First-principles data

TM gives MgAu2Zn (P4/mmm) a calculated band gap of 0.0 eV. DFT (PBEsol) predicts that WAu5 (R32) has a calculated band gap of 0.0 eV. MS1 predicts that tetragonal WTa (P4/nmm) has a calculated band gap of 0.0 eV. AM05 gives cubic AgAuNi2 (Fm-3m) a calculated band gap of 0.0 eV. hybrid DFT (HSE06) gives trigonal CuCd2Pt3 (P-3m1) (in the Pt3Ag2Cu lattice) a calculated band gap of 0.0 eV. HISS predicts that tetragonal MoAs (P4/nmm) has a calculated band gap of 0.0 eV. hybrid DFT (HSE06) predicts that tetragonal CuCsGe2 (P42/mmc) has a calculated band gap of 1.3 eV. mBEEF gives LuAsO4 (I41/a) a calculated band gap of 4.4 eV.